Computed values

PET-MAD gives the (110) magnesium germanium diarsenide surface in I-42d, tetragonal an adsorption energy of intact H2S from a machine-learned potential, with geometries optimized by the same potential of -0.98 eV.